compound  symmetry  method  computed band gap [eV]
monoclinic Pb3S2Se  C2/c  DFT-r2SCAN  0.7